Compound, Symmetry, experiment, Theory, Result
Cd6Ni2Pt, #164, -, GGA-PBEsol, crystallographic density Dx 10.72 g cm⁻³; avg. NN distance rNN 2.732 Å; lattice constant a 4.549 Å; lattice parameter c 8.529 Å; mean distance between the nickel site and the 14 closest atoms 2.981 Å
MgTiCl6, P-3, -, HSE, crystallographic density Dx 2.239 g cm⁻³; avg. NN distance rNN 2.344 Å; lattice constant a 6.284 Å; lattice parameter c 18.53 Å
TaNi6Sb, #123, -, GGA-PBEsol, crystallographic density Dx 11.13 g cm⁻³; avg. NN distance rNN 2.549 Å; lattice constant a 3.652 Å; lattice parameter c 7.324 Å; mean distance between the nickel site and the 12 closest atoms 2.585 Å
TiZrCoSi2, #12, -, r²SCAN, crystallographic density Dx 5.710 g cm⁻³; avg. NN distance rNN 2.410 Å; lattice constant a 9.812 Å; unit-cell parameter b 3.731 Å; lattice parameter c 9.134 Å; lattice angle β of the conventional cell 117.8 deg
LaGdO3, #13, -, GGA-PBEsol, crystallographic density Dx 7.682 g cm⁻³; avg. NN distance rNN 2.313 Å; lattice constant a 5.923 Å; unit-cell parameter b 7.594 Å; lattice parameter c 6.616 Å; lattice angle β of the conventional cell 90.53 deg
MnIrBi3, #65, -, r²SCAN, crystallographic density Dx 11.15 g cm⁻³; avg. NN distance rNN 2.772 Å; lattice constant a 9.113 Å; unit-cell parameter b 13.98 Å; lattice parameter c 4.085 Å; mean distance between the iridium site and the 9 closest atoms 2.801 Å
ordered Ga0.75Al0.25P, #8, -, r²SCAN, crystallographic density Dx 3.678 g cm⁻³; avg. NN distance rNN 2.360 Å; lattice constant a 14.32 Å; unit-cell parameter b 3.848 Å; lattice parameter c 6.662 Å; lattice angle β of the conventional cell 117.7 deg
Nb4W2RhCu, #166, -, r²SCAN, crystallographic density Dx 11.55 g cm⁻³; avg. NN distance rNN 2.748 Å; lattice constant a 4.515 Å; lattice parameter c 22.12 Å; mean distance between the rhodium site and the 8 closest atoms 2.772 Å
MnCo4Ni, #10, -, r²SCAN, crystallographic density Dx 8.589 g cm⁻³; avg. NN distance rNN 2.459 Å; lattice constant a 4.276 Å; unit-cell parameter b 2.574 Å; lattice parameter c 6.144 Å; lattice angle β of the conventional cell 92.75 deg
Ba6Tc2N6O, R-3, -, GGA-PBEsol, crystallographic density Dx 5.875 g cm⁻³; avg. NN distance rNN 2.210 Å; lattice constant a 8.033 Å; lattice parameter c 16.99 Å
YPt2Sn2, #139, -, r²SCAN, crystallographic density Dx 10.66 g cm⁻³; avg. NN distance rNN 2.796 Å; lattice constant a 4.623 Å; lattice parameter c 10.44 Å; mean distance between the platinum site and the 4 closest atoms 2.624 Å
Fe3Co4Ga, #123, -, GGA-PBEsol, crystallographic density Dx 8.831 g cm⁻³; avg. NN distance rNN 2.418 Å; lattice constant a 5.619 Å; lattice parameter c 2.817 Å; mean distance between the iron site and the 8 closest atoms 2.424 Å
PdS5, #12, -, GGA-PBEsol, crystallographic density Dx 3.884 g cm⁻³; avg. NN distance rNN 2.177 Å; lattice constant a 7.677 Å; unit-cell parameter b 3.408 Å; lattice parameter c 8.760 Å; lattice angle β of the conventional cell 95.64 deg
SrNiGa3, I4mm, -, r²SCAN, crystallographic density Dx 6.171 g cm⁻³; avg. NN distance rNN 2.571 Å; lattice constant a 4.294 Å; lattice parameter c 10.38 Å; mean first-shell distance ⟨R⟩ for the Ga site 2.419 Å
CaHF, P-43m, -, HSE, crystallographic density Dx 2.451 g cm⁻³; avg. NN distance rNN 2.362 Å; lattice constant a 5.461 Å
CuTlS2, P-4m2, "CuTlS2 (chalcopyrite, I-42d): density 6.07 g/cm³", r²SCAN, crystallographic density Dx 6.183 g cm⁻³; avg. NN distance rNN 2.376 Å; lattice constant a 3.992 Å; lattice parameter c 5.596 Å; mean distance between the thallium site and the 4 closest atoms 2.585 Å